| compound | space group | functional | result |
|---|---|---|---|
| TlPdSm | P-62m | r²SCAN | incompressibility 89 GPa |
| Zn$_{2}$Pd$_{6}$As | P4$_{2}$/mnm | r²SCAN | ħω_p (intraband, unscreened) 4.62 eV; unscreened plasma energy (minimum over polarisation directions) 4.32 eV; −Re(ε)/Im(ε) at a wavelength of 633 nm 0.32; solar absorptivity of the opaque material 36 %; T$_{vis}$ of a 10 nm film 27 %; hyperbolic window width 0.00 eV |